bare Si(100) p(2x2) slab with tilted dimers, one impact of a neutral 25 eV Ne atom, incident along the normal, aimed at a point 0.1 Å from the highest Si atom, on a line that passes 0.10 Å from Si at the top and 1.82 Å from Si 1.4 Å below the top, slab at 0 K, at the moment of the greatest force on the projectile; DFT (r2SCAN) (remark: not checked against measurements; one trajectory, not a mean); system potential energy measured from that of the unperturbed target and the free projectile: 13.98 eV
GaN(0001) at an Cl coverage of 3/4 relative to the outermost Ga atoms, one impact of a neutral 15 eV Ar atom, incident along the normal, aimed at a point 0.1 Å from the highest Ga atom, on a line that passes 1.78 Å from Cl 1.8 Å above the top and 1.85 Å from Cl 1.8 Å above the top, slab at 0 K, at the moment of the greatest force on the projectile; DFT (r2SCAN) (remark: not checked against measurements; one trajectory, not a mean); system potential energy measured from that of the unperturbed target and the free projectile: 5.72 eV
Mo(110) + 0.5 ML O (3-fold hollow, 2×1), one impact of a neutral 50 eV Ar atom, incident at 30° from the normal, on a line that passes 0.18 Å from Mo at the top and 1.82 Å from O 1.1 Å above the top, slab at 0 K, at the moment of the greatest force on the projectile; RPBE on r²SCAN geometries (remark: not checked against measurements; one trajectory, not a mean); system potential energy measured from that of the unperturbed target and the free projectile: 36.76 eV
rearranged form of bare β-Si3N4(0001), one impact of a neutral 25 eV O atom, incident along the normal, on a line that passes 1.78 Å from N 0.8 Å below the top and 0.46 Å from Si 1.9 Å below the top, slab at 0 K, at the moment of the greatest force on the projectile; RPBE on r²SCAN geometries (remark: not checked against measurements; one trajectory, not a mean); system potential energy measured from that of the unperturbed target and the free projectile: 16.75 eV
bare a-InGaZnO₄ surface, one impact of a neutral 25 eV Ar atom, incident along the normal, on a line that passes 0.86 Å from O 2.0 Å below the top and 1.02 Å from Zn 2.0 Å below the top, slab at 0 K, at the moment of the greatest force on the projectile; RPBE on r²SCAN geometries (remark: not checked against measurements; one trajectory, not a mean; a learned potential made the glass); system potential energy measured from that of the unperturbed target and the free projectile: 15.00 eV
chlorinated monoclinic HfO₂(1̄11) with 2.3 terminal and 6.9 bridging Cl per nm², one impact of a neutral 15 eV Ar atom, incident along the normal, aimed at a point 0.1 Å from the highest Hf atom, on a line that passes 0.10 Å from Hf at the top and 1.27 Å from O 1.5 Å below the top, slab at 0 K, at the moment of the greatest force on the projectile; RPBE on r²SCAN geometries (remark: not checked against measurements; one trajectory, not a mean); system potential energy measured from that of the unperturbed target and the free projectile: 11.25 eV
α-quartz SiO2(0001) with 9.7 geminal silanols per nm², after 9.7 exchanges per nm² of OH for Cl, one impact of a neutral 25 eV Ar atom, incident along the normal, aimed at a point 0.1 Å from the highest Si atom, on a line that passes 1.31 Å from Cl 1.5 Å above the top and 0.10 Å from Si at the top, slab at 0 K, at the moment of the greatest force on the projectile; r²SCAN+rVV10 on r²SCAN geometries (remark: not checked against measurements; one trajectory, not a mean); system potential energy measured from that of the unperturbed target and the free projectile: 7.55 eV
single-layer WSe₂, one impact of a neutral 15 eV Ar atom, incident along the normal, aimed at a point 0.1 Å from the highest W atom, on a line that passes 1.84 Å from Se at the top and 1.87 Å from Se at the top, slab at 0 K, at the moment of the greatest force on the projectile; RPBE on r²SCAN geometries (remark: not checked against measurements; one trajectory, not a mean); system potential energy measured from that of the unperturbed target and the free projectile: 11.58 eV
rearranged form of amorphous Al2O3 with F, one impact of a neutral 15 eV Ar atom, incident along the normal, aimed at a point 0.1 Å from the highest Al atom, on a line that passes 0.84 Å from F 1.3 Å above the top and 0.10 Å from Al at the top, slab at 0 K, at the moment of the greatest force on the projectile; DFT (r2SCAN) (remark: not checked against measurements; one trajectory, not a mean; a learned potential made the glass); system potential energy measured from that of the unperturbed target and the free projectile: 4.20 eV
uncovered MgO(100) substrate, one impact of a neutral 35 eV Ar atom, incident along the normal, aimed at a point 0.1 Å from the highest Mg atom, on a line that passes 0.10 Å from Mg at the top and 0.09 Å from O 2.1 Å below the top, slab at 0 K, at the moment of the greatest force on the projectile; r²SCAN+rVV10 on r²SCAN geometries (remark: not checked against measurements; one trajectory, not a mean); system potential energy measured from that of the unperturbed target and the free projectile: 15.45 eV
bare Ge(100) p(2x2) slab with tilted dimers, one impact of a neutral 15 eV Ar atom, incident along the normal, on a line that passes 1.00 Å from Ge 1.6 Å below the top and 1.57 Å from Ge 3.0 Å below the top, slab at 0 K, at the moment of the greatest force on the projectile; DFT (r2SCAN) (remark: not checked against measurements; one trajectory, not a mean); system potential energy measured from that of the unperturbed target and the free projectile: 7.33 eV